Calculated properties

Task: estimate the r²SCAN result for Ta5NbRh2 (P-4m2).
Answer: density of states within about 0.2 eV of the Fermi level 0.464 states/eV per atom

Task: estimate the SCAN+rVV10 result for PtLaSi (I41md) (biaxial ε_∥ = -1%, (001) plane).
Answer: density of states within about 0.2 eV of the Fermi level 0.609 states/eV per atom, energy relative to the unstrained cell 2.455 meV/atom and mean in-plane stress, positive in tension -1.724 GPa

In the lab, unstrained Pt3V (phase not stated) shows an ordered moment of 1 μB (for V, 1.7 K, atomically ordered).
Q: What does PBEsol give for D022 Pt3V (I4/mmm) (biaxial ε_∥ = +1%, (100) plane)?
A: The density of states within about 0.2 eV of the Fermi level is 0.928 states/eV per atom, the mean Fermi velocity is 3.115 10⁵ m/s, the spin polarisation near the Fermi level is 26.87 %, the largest spin moment on one atom is 0.551 μB, the energy relative to the unstrained cell is 2.844 meV/atom and the mean in-plane stress, positive in tension is 3.218 GPa.

Task: estimate the PBEsol result for Rh6TiW (P-6m2).
Answer: density of states within about 0.2 eV of the Fermi level 0.672 states/eV per atom, shear modulus (Hill average) 152.1 GPa, Young's modulus (Hill average) 388.7 GPa, elastic constant C11 508.6 GPa, elastic constant C12 181.6 GPa and elastic constant C13 171.3 GPa